DFT results

We ran LDA on hexagonal Ta2WVS8 (space group P-6m2, hexagonal) and found that its degree of spin polarisation around E_F is -2.34 % and its largest local spin magnetic moment μ_spin is 0.523 μ_B. When the monoclinic Zr6C5O(010) surface (space group C2/m, monoclinic) (14.8 Å film) is calculated with TM (remark: doubtful: it includes the strain energy of another functional's geometry), the E_surf is 4.05 J/m2. When the (10-11) surface of Ba2SeH2 (space group P-3m1) (6.9 Å film) is calculated with SCAN+rVV10 (remark: doubtful: it includes the strain energy of another functional's geometry), the E_surf is 0.79 J/m2. We ran r2SCAN+D3(BJ)-ATM on tetragonal La2Si2O7 (space group P4_32_12, tetragonal) and found that its effective mass of electrons is 2.99 m_0. We ran SOGGA on carbon replacing germanium in tetragonal GeS2 (space group I-42d, tetragonal) (1 in 10) and found that its calculated max. energy gap near E_F is 2.462 eV and its calculated energy gap between occupied and unoccupied states is 2.462 eV. In the lab, undoped GeS2 (phase not stated) shows a band gap of 3.4 eV. When Si substituting for P (site 1 of 4) in InAl6P7 (space group I-4m2) (1 in 14) is calculated with r2SCAN, the calculated max. energy gap near E_F is 1.421 eV and the calculated energy gap between occupied and unoccupied states is 0.000 eV. We ran HSE06 on the monoclinic ordered In0.5Ga0.5Bi(110) surface (space group C2/m, monoclinic) (4.3 Å film) (remark: doubtful: it includes the strain energy of another functional's geometry) and found that its E_surf is 0.24 J/m2. When platinum replacing palladium in tetragonal ScPdAg (space group I4mm, tetragonal) (1 in 9) is calculated with r2SCAN, the density of states N(E) averaged over approximately E_F ± 0.4 eV is 0.509 states/eV per atom. When AlB2-type TiB2 (space group P6/mmm) is calculated with r2SCAN, the unit-cell parameter a is 3.025 Å and the unit-cell parameter c is 3.223 Å. Experiment gives it a = 3.02, c = 3.22 Å (hexagonal). When the orthorhombic Au8CuIn2(001) surface (space group Immm, orthorhombic) (11.8 Å film) is calculated with PET-MAD-S 1.6 (machine-learned potential), the E_surf is 0.84 J/m2. We ran HSE06+D3 on monoclinic Sn2Ge2S3Se5 (space group Pm, monoclinic) and found that its calculated bandgap energy is 1.05 eV. We ran r2SCAN on the neutral arsenic vacancy (site 2 of 7) in rhombohedral InGa4Al2As7 (space group R3m, rhombohedral) (42-atom cell, from the pure elements) and found that its energy of formation is 4.43 eV.